DFT results

crystal & case & functional & remark & result \\
\hline
SiO2 on the polar faces of 4H-SiC (model 4) & regular C-C bond with added 2 F (charge +1; spin moment 1 μB; 0.1 Å into the 4H-SiC from the interface at the Si face (0001) of 4H-SiC; nearest its centre are F at 1.3 Å, C at 1.4 Å and C at 1.7 Å) in a stack & PBEsol on HSE06 geometries & atoms' shifts narrowly missed their lab check; one small model of the interface; the passivant doesn't stay bonded at the defect; a bond of the stack has broken; the named bond stays whole, and another breaks & defect-induced initial-state Si 2p CLS of a single atom at 4.1 Å from the centre of the defect 0.29 eV; defect-induced initial-state O 1s CLS of a single atom at 4.9 Å from the centre of the defect 0.09 eV \\
HfO2/Si(001) stack & Si dangling bond (backed by two Si and one O) with added OH (charge 0; 0.4 Å into the amorphous HfO2 from the interface; nearest its centre are O at 0.5 Å, H at 1.0 Å and Si at 1.3 Å) in a stack & PBEsol on HSE06 geometries & atoms' shifts narrowly missed their lab check; one small model of the interface & defect-induced initial-state Si 2p CLS of a single atom at 4.0 Å from the centre of the defect 0.01 eV; defect-induced initial-state O 1s CLS of a single atom at 4.1 Å from the centre of the defect -0.36 eV; defect-induced initial-state Hf 4f CLS of a single atom at 4.2 Å from the centre of the defect 0.08 eV; defect-induced initial-state O 1s CLS of a single atom at 4.5 Å from the centre of the defect 0.05 eV; defect-induced initial-state Si 2p CLS of a single atom at 4.6 Å from the centre of the defect -0.05 eV; defect-induced initial-state Si 2p CLS of a single atom at 4.9 Å from the centre of the defect -0.02 eV \\
Al2O3 on Si(001) & Si dangling bond (backed by two Si and one O) with P in place of the Si (charge -2; 0.5 Å into the Si from the interface; nearest its centre are P at 0.0 Å, Si at 2.2 Å and Si at 2.2 Å) in a stack & PBEsol on HSE06 geometries & atoms' shifts narrowly missed their lab check; one small model of the interface; includes a wider rearrangement of the stack; the defect has rebonded away from its first site & defect-induced Si 2p XPS binding energy shift in the initial-state approximation, averaged over 2 atoms located 2.2 Å from the center of the defect -0.12 eV; defect-induced initial-state Al 2p CLS of a single atom at 2.6 Å from the centre of the defect -0.55 eV; change in O 1s binding energy on introducing the defect (initial-state model, single atom, lower in value of 2 kinds of site 3.0 Å from the defect centre) -1.91 eV; defect-induced O 1s core-level binding energy shift (initial-state approximation, single atom at 3.0 Å from the defect centre, higher-valued of 2 groups there) -0.45 eV; defect-induced Si 2p XPS binding energy shift in the initial-state approximation, averaged over 2 atoms located 3.5 Å from the center of the defect -0.51 eV; change in O 1s binding energy on introducing the defect (initial-state model, single atom, lower in value of 2 kinds of site 3.6 Å from the defect centre) -0.99 eV \\
Si3N4 on polar-face GaN & Si dangling bond (backed by three N) (charge 0; spin moment 1 μB; 5.1 Å into the amorphous Si3N4 from the interface at the N face (000-1) of GaN; nearest its centre are Si at 0.0 Å, N at 1.7 Å and N at 1.7 Å) in a stack & PBEsol on HSE06 geometries & atoms' shifts narrowly missed their lab check; one small model of the interface & defect-induced initial-state Si 2p CLS of a single atom at 3.6 Å from the centre of the defect -0.01 eV \\